formula, symmetry, system, functional, remark, result
a-InGaZnO4 obtained at a quenching rate of 3 K ps⁻¹, -, "O atom (bonded to 1 In, 1 Ga and 2 Zn at 1.90 to 2.30 Å), quenched structure 3, no defects", LAK on r2SCAN geometries, such values missed their lab check; a learned potential made the glass, ¹⁷O quadrupole coupling constant (C_Q) -3.08 MHz
"methylated a-SiO2 slab modeling SiOCH, bearing 2.8 Si-CH3 groups and 1.4 OH groups per nm²", -, "RuO4 adsorbed on a full inhibitor layer of butylphosphonic acid (bound by BuPO3H2 + OH* → PC4H10O3* + H2O; 0.7 per nm²), at a gas pressure of 10 Pa, in a 1.45 nm² simulation cell", transition-state theory on rev-vdW-DF2//r2SCAN+rVV10, not checked against measurements; one patch of a glass that a learned potential made; the slab may have a lower form; with estimated vibrations, "lg θ_eq for molecular adsorption at 250 °C, with no reactions considered -9.2"
polar orthorhombic (Pca21) HfO2 with Ti on 6.25% of the cation sites, -, "fully relaxed, one Hf30Ti2O64 special quasirandom structure (SQS), single-domain, x_1 along the long axis and x_3 along P, with P referenced to fluorite", r2SCAN+rVV10, not checked against measurements, C11 379 GPa; C22 410 GPa; C33 401 GPa; C23 127 GPa; C13 103 GPa; C12 141 GPa
gas-phase dissociative ionization e⁻ + SiMe3(OPh) → SiMe2(OPh) + CH3⁺ + 2 e⁻, -, -, B2GP-PLYP-D3(BJ)//ωB97X-D3(BJ), not checked against measurements, reaction threshold energy from thermochemistry at 0 K 13.68 eV
dissociative electron attachment to gas-phase AlH2(NiPr2) yielding AlH(NiPr2)⁻ + H, -, -, r2SCAN-D4//ωB97X-D3(BJ), not checked against measurements, reaction threshold energy from thermochemistry at 0 K 2.46 eV
zinc-blende InP, -, "Cr_{i} defect, at the chemical-potential limit giving the lowest formation energy, Δμ(Cr) = -0.4 eV (elemental reference)", r2SCAN+rVV10 with HSE06 band edges, a lower state may be missing; not checked against measurements, defect formation energy at the valence band maximum (q = +2) 0.64 eV; defect formation energy at the valence band maximum (q = +1) 0.81 eV; formation energy for E_F in the middle of the band gap 1.52 eV
zinc-blende GeSi, F-43m, "Sb_{Ge} defect, modeled as ordered, q = +1 defects at 1E20/cm³, no phonon scattering by electrons or holes", PBEsol (partly with r2SCAN force constants) + T-matrix and Boltzmann transport, "the same calculation in r2SCAN missed its lab check on dopants that give free carriers; the real, disordered material conducts heat much less well", defect contribution to the mean phonon scattering rate at 0.5 THz 0.0062 ns⁻¹; defect contribution to the mean phonon scattering rate at 1 THz 0.13 ns⁻¹; defect contribution to the mean phonon scattering rate at 1.5 THz 1.1 ns⁻¹; defect contribution to the mean phonon scattering rate at 2 THz 12 ns⁻¹; defect contribution to the mean phonon scattering rate at 3 THz 31 ns⁻¹; defect contribution to the mean phonon scattering rate at 4 THz 22 ns⁻¹
"hydroxylated monoclinic HfO2(-111) surface (2.3 terminal OH/nm², 2.3 bridging OH/nm²)", -, "C atom (in C13H17HfO; bonded to H, 2 C and Hf; one of 8 alike) of the adsorbed product of the step O-H* + Hf(MeCp)2Me(OMe) → O-Hf(MeCp)2(OMe)* + CH4, coverage 0.76 × 10¹⁴ cm⁻²", HSE06 ΔSCF on r2SCAN+rVV10 geometries, not checked against measurements; the product may have lower forms, "core-level C 1s binding-energy shift (relative to C bonded to H, 2 C and Hf in gaseous Hf(MeCp)2Me(OMe), 1.42, 1.42 and 2.50 Å from its heavy neighbours) -0.02 eV"
the gas-phase dissociative electron attachment e⁻ + i-C3F7OCH3 → CF3CF(O)CF3 + CH3⁻, -, parent molecule: heptafluoroisopropyl methyl ether, PBE0-D3(BJ)//ωB97X-D3(BJ), not checked against measurements, reaction threshold energy from thermochemistry at 0 K 3.58 eV
amorphous In-Ga-Zn-O (In:Ga:Zn = 4:2:3), -, "13 O atoms (those within 4 Å of the defect) at interstitial H (charge -1; as H on metal; nearest metals In at 1.7 Å, In at 2.1 Å, Zn at 2.9 Å, Ga at 3.0 Å and In at 3.1 Å)", DFT-r2SCAN, "not checked against measurements; a learned potential made the glass; usually not the lowest form at this charge; without the cell's charged background, about 0.2 eV higher per unit of positive charge", mean initial-state chemical shift in O 1s binding energy with respect to the same sites in the defect-free host -0.12 eV
*(CH3)2NNH2 → *CH3N(CH2)NH2 + *H on Ir(111) predosed with fluorine to 11.6 atoms nm⁻², -, simulation cell of 1.03 nm² in the surface plane, harmonic transition-state theory on RPBE//rev-vdW-DF2, "any barrier to entering the layer is left out; may be too fast, as any rise to the separated fragments isn't counted", log10 of the unblocked reaction probability per gas-surface encounter at 300 °C (no blocking by the layer) 0.0
intermediate in the aqueous cleavage of the Ge-H bond of Ge(SiH3)2F-H (a cluster model of SiGe) by HF, -, "3 further explicit waters, etchant at 1 mol/L, associative path; at this point: adduct", B3LYP-D4/C-PCM, -, Ge–H(leaving group) distance 1.539 Å
"clean Si0.75Ge0.25(001)-2×1, strained to the lattice of Si (−1.0%)", -, "reaction AsH3(g) → AsH2* + H* (dissociative adsorption) at the two atoms of one dimer (bare Si and bare Si), 2.36 nm² cell", r2SCAN+rVV10, one random arrangement of the alloy, difference in zero-point energy between the transition state and the adsorbed state -0.08 eV; ΔZPE of the transition state relative to the separated reactants -0.01 eV; zero-point energy correction to the adsorption energy before reaction 0.07 eV; zero-point energy correction to the reaction energy from the separated reactants to the product 0.06 eV
interstitial N at the coincidence interface of B20 CoSi(001) with Ti(0001), -, "1.15 nm² of interface per solute atom, supercell with 6:15 surface cells, rotation angle 0°, in-plane strains in Ti of 3.4% and -0.5%", DFT-r2SCAN, "not checked against measurements; an idealized interface, with no sites tried inside the Ti; the partner has distorted; the host has moments that may be an artifact; the interface was relaxed in a higher electronic state", "E_seg at the most stable site, relative to a bulk CoSi interstitial site (negative = bound) -5.69 eV"
amorphous In-Ga-Zn-O (In:Ga:Zn = 3:1:2), -, "O atom (of a hydroxyl; neighbours In at 2.32 Å (which has 6 O), In at 2.34 Å (6 O), In at 2.36 Å (6 O); H at 0.972 Å; 0.97 Å from the defect) at interstitial H (charge +1; as a hydroxyl; nearest metals In at 2.6 Å, In at 2.6 Å, In at 2.7 Å, In at 3.1 Å and In at 3.3 Å)", DFT-r2SCAN, such values missed their lab check; a learned potential made the glass, ¹⁷O quadrupole coupling constant (C_Q) -5.68 MHz; η_Q 0.43
gaseous GeMe2Et, -, name: ethyldimethylgermanium, CCSD(T)//ωB97X-D3(BJ), not checked against measurements, IE_v 7.22 eV; adiabatic ionisation potential (AIP) 6.24 eV; vertical EA 0.62 eV; adiabatic electron affinity EA_ad 1.30 eV; vertical detachment energy (VDE) of the anion 1.81 eV
the gas-phase reaction AlH(CH3)Br → AlH(CH3) + Br, -, -, RPBE//PBE0-D3(BJ), not checked against measurements, "heat of reaction, ΔH, at 298 K 400.7 kJ mol⁻¹"
regular network O atom close to the interface of amorphous Al2O3 on amorphous InGa3Zn2O8, -, "2.8 Å into the amorphous InGa3Zn2O8 from interface 2, total charge +1, reaction: O-H → H on another O, sought towards the channel's middle", DFT-r2SCAN, one path at one site in one model; the products have a lower arrangement; only H's modes are counted; not checked against measurements, "forward-barrier shift from zero-point motion with hydrogen -0.140 eV; ZPE correction to the forward barrier (D) -0.099 eV; ΔZPE of the reverse barrier with hydrogen -0.141 eV; zero-point energy correction to the reverse barrier for deuterium -0.099 eV; ΔE_ZPE (reaction, H) 0.001 eV; ZPE(final state) − ZPE(initial state), D isotope 0.000 eV"
Mo(PhEt)2 adsorbed on Mo(110), -, PhEt: ethylbenzene, optB88-vdW//rev-vdW-DF2, the same calculation in rev-vdW-DF2 missed its lab check, "E_ads (negative if bound) -2.11 eV; energy of formation from Mo(s), CH4(g) and H2(g) 14.16 eV"
In3AlAs4, P-43m, "interstitial Cr, an ordered alloy, in the growth that favours it most, with chemical potentials relative to the elements of -0.08 eV for Cr", r2SCAN+rVV10 with HSE06 band edges, a lower state may be missing; the defect may not keep this charge in a larger cell; not checked against measurements, defect formation energy at the valence band maximum (q = +3) 0.94 eV
gaseous WF2Cl3, -, name: trichlorodifluorotungsten, ωB97M-V//ωB97X-D3(BJ), -, "E(cation, optimized) − E(cation, neutral geometry) -0.58 eV; anion relaxation energy (E_relaxed − E_neutral geometry) -0.41 eV"
amorphous Ga2O3, -, "O atom (neighbours Ga at 1.86 Å (which has 4 O), Ga at 1.87 Å (4 O), Ga at 1.89 Å (5 O)), quenched structure 1, no defects, broadening of 1 eV, energy axis shifted so the ZnO peak matches experiment", r2SCAN with a full core hole, not checked against measurements; a learned potential made the glass, O K-edge peak absorption cross section (single peak) 1.14 Mb
surface reaction OC(O)CC(O)CF2O_ads → OC(O)CC(O)CFO_ads + F_ads on single-crystal Cu(111), -, -, harmonic transition-state theory on rev-vdW-DF2, this method missed its lab check on barriers, "log10(k_f/s⁻¹) at 200 °C 11.5; log10(k_f/s⁻¹) at 300 °C 11.7; log10(k_f/s⁻¹) at 400 °C 11.8; log10(k_rev/s⁻¹) at 300 °C, per site at unit coverages 5.2"
reaction Ni(tmeda)* → Ni(CH3N(CH3)CH2CHN(CH3)CH3)* + H* on Al/Ni-terminated NiAl(110), -, tmeda: tetramethylethylenediamine, harmonic transition-state theory on rev-vdW-DF2, "this method missed its lab check on barriers; the barrier may be too low, as DFT didn't follow the whole path", "log10(k_f/s⁻¹) at 200 °C 3.0; log10(k_f/s⁻¹) at 300 °C 4.9; log10(k_f/s⁻¹) at 400 °C 6.2; log10(k_rev/s⁻¹) at 300 °C, per site at unit coverages 6.7"
solid Ru(C5H4F)2 (C5H4F has SMILES Fc1cc[cH-]c1), -, "molecular crystal, sp. gr. P21/c, Z(primitive) = 4, assumed isotypic with the Fe analogue", PBE0-D4//rev-vdW-DF2, the same calculation in rev-vdW-DF2 missed its lab check on differences between like compounds, "static energy of sublimation ΔE_sub, phonons and molecular vibrations excluded 85.2 kJ mol⁻¹; ΔH_sub(298 K) 79.4 kJ mol⁻¹; change in D4 dispersion energy on sublimation (static, gas minus crystal) 87.3 kJ mol⁻¹"
GaSb-I, -, Ti_{i} defect, DD-RSH-CAM, an unsure finite-size correction; a lower state may be missing; a charge may not be stable; this method missed its lab check on levels, "zero-phonon transition energy for electron capture by the q = +2 defect 0.74 eV; relaxation energy for electron capture in charge state +2 0.07 eV; free-to-bound emission peak (radiative electron capture, initial q = +2) 0.67 eV; photoluminescence linewidth at 300 K for recombination of a conduction-band electron with the defect in charge state +2 0.14 eV"
gaseous SiCl3(NiPr2), -, name: trichloro(diisopropylamino)silane, binary-encounter-Bethe (BEB) theory on Hartree-Fock orbitals with an ωB97M-V threshold, not checked against measurements, "σ_ion (total, electron impact, 10 eV) 0.191 Å²; σ_ion (total, electron impact, 12 eV) 0.492 Å²; σ_ion (total, electron impact, 15 eV) 2.47 Å²; σ_ion (total, electron impact, 20 eV) 8.85 Å²; σ_ion (total, electron impact, 30 eV) 18.4 Å²; σ_ion (total, electron impact, 50 eV) 26.7 Å²"
amorphous In-Ga-Zn-O (In:Ga:Zn = 5:1:3), -, "In atom (bonded to 6 O; 3.43 Å from the defect) at an O vacancy (charge +2; the missing O was bonded to 2 In and 1 Zn; nearest metals Zn at 2.0 Å, In at 2.4 Å, In at 2.5 Å, In at 3.4 Å and In at 3.5 Å)", DFT-r2SCAN, "such values missed their lab check, which had only other elements; a learned potential made the glass", ¹¹⁵In quadrupolar coupling constant C_Q 188 MHz; η_Q 0.07
HfSiO4, I41/amd, "B on Si's site, charge -1, atom: O with 1 B at 1.51 Å and 2 Hf at 2.11 to 2.19 Å, 1.5 Å from the defect", DFT-r2SCAN, -, QTAIM atomic charge of O in the ground state -1.42 e; O Bader charge variation ΔQ with respect to the perfect lattice 0.06 e
"NH2/NH-terminated amorphous Si3N4 (4.3 NH2/nm², 4.3 NH/nm²)", -, "reaction [C2H3O2]* + Ru(EtCp)(NC4H4) → EtCp* + [C2H3O2]Ru(NC4H4) (Ru(EtCp)(NC4H4) = (ethylcyclopentadienyl)(pyrrolyl)ruthenium) at a full inhibitor layer of acetic acid (bound by AcOH + NH2* → C2H3O2* + NH3; 4.3 per nm²), at a gas pressure of 10 Pa, in a 1.16 nm² simulation cell", transition-state theory on HSE06-D3(BJ)//r2SCAN+rVV10, "not checked against measurements; from a constrained structure, not a true saddle; its edge-sharing tetrahedra may be unusually reactive; one patch of a glass that a learned potential made; the slab has a lower form; with estimated vibrations", "log10 k_fwd (k_fwd in s⁻¹, adsorbed reactant) at 250 °C -43.2"
defect complex of an oxygen vacancy and an added nitrogen atom near the a-HfO2/a-InGa3Zn2O8 heterointerface, -, "0.2 Å deep in a-HfO2, measured from interface 1", DFT-HSE06, one site in one model; shallow levels aren't counted; the passivant doesn't stay bonded at the defect; includes a wider rearrangement of the stack, stable charge state at the VBM of amorphous InGa3Zn2O8 4 e; q at E_F = E_CBM of amorphous InGa3Zn2O8 3 e
the gas-phase protolysis Ni(tmeda)Cl2 + CH3OH → Ni(tmeda)(CH3O)Cl + HCl, -, tmeda: tetramethylethylenediamine, ωB97M-V//ωB97X-D3(BJ), this method missed its lab check on transition metals' reaction enthalpies, "reaction enthalpy ΔH_r (298 K) 101.9 kJ mol⁻¹; ΔG_rxn (100 °C, 1 bar) 106.6 kJ mol⁻¹; ΔG_rxn (200 °C, 1 bar) 108.3 kJ mol⁻¹; ΔG_rxn (300 °C, 1 bar) 109.9 kJ mol⁻¹; ΔG_rxn (400 °C, 1 bar) 111.5 kJ mol⁻¹"